Simulation summary

With HSE06, we obtain for a neutral cobalt antisite on the palladium site in CoPdO3 in R-3 (40-atom supercell, referenced to the pure elements) (remark: doubtful: it includes the strain energy of another functional's geometry) a formation energy of -6.69 eV.
Calculations on Mn4Ir2Rh4Pt2AlGa3 in Fmm2 with PBEsol yield a net magnetic moment of 1.11 μB per atom.
With PET-OMat-S (machine-learned potential), we obtain for Hf5Ru4Co in P4/mmm an elastic constant C44 of 71.75 GPa, a Poisson's ratio (Hill average) of 0.295, a longitudinal speed of sound in a polycrystal of 4.731 km/s, a transverse speed of sound in a polycrystal of 2.551 km/s and an elastic Debye temperature of 331.1 K.
With mBEEF, we obtain for Nb8Mn3Fe5 in Pm-3m a density of states within about 0.4 eV of the Fermi level of 0.687 states/eV per atom, a spin polarisation near the Fermi level of 38.54 % and a largest spin moment on one atom of 1.836 μB.
With HSEsol, we obtain for a sulfur-on-iodine substitution (next to 2 Ca and 1 Sr) in a sheet of Sr2CaI6 (1 of 18 replaced) an electron affinity of 5.16 eV.
With GAM, we obtain for a platinum-on-nickel substitution (site 1 of 2) in MgNi2IrO6 in R3 (1 of 8 replaced) (remark: doubtful: the moment doesn't fit the electron count, so bands are partly filled on this k-mesh) a net spin moment of the cell of 11.7 μB and a largest spin moment on one atom of 1.165 μB.
With PBEsol, we obtain for Ta2W2VC5 in I4/mmm a volume of 10.3 Å³ per atom.
Calculations on a neutral Cd vacancy (next to 4 S) in Cd5S4Se in I-4 (30-atom cell, from the pure elements) with PBEsol (remark: doubtful) yield a formation energy of 4.01 eV.
Calculations on the (110) surface of Cs2RbAsF6 in Fm-3m (13.3 Å thick film) with r2SCAN+rVV10 yield an ionization potential of 5.19 eV.
With r2SCAN, we obtain for the (100) surface of Zn5STe4 in Imm2 (4.2 Å thick film) an ionization potential of 5.77 eV.
With PET-OMat-S (machine-learned potential), we obtain for a lutetium-on-lanthanum substitution in La3MnAlS7 in P6_3 (1 of 6 replaced) (remark: not the ground state) a substitution energy of 0.82 eV.
With HSE06, we obtain for the (010) surface of K2Se5 in C2/m (12.4 Å thick film) an ionization potential of 4.78 eV.
Calculations on Si substituting for Ga (site 2 of 3) in Ba2PtPd3Ga4 in C222 (1 in 12) with r2SCAN-L yield a density of states within about 0.4 eV of the Fermi level of 0.523 states/eV per atom.
With PBEsol, we obtain for a cadmium-on-tin substitution in Cu3Au-type Pt3Sn (1 of 8 replaced) a substitution energy of 0.50 eV.
Calculations on NiAgS4 in P2/c with r2SCAN yield a density of states within about 0.4 eV of the Fermi level of 0.564 states/eV per atom.
Calculations on a gold-on-nickel substitution (site 4 of 4) in Ni9Sn2Sb in P4/mmm (1 of 36 replaced) with MACE-MPA-0 (machine-learned potential) yield a substitution energy of 0.83 eV.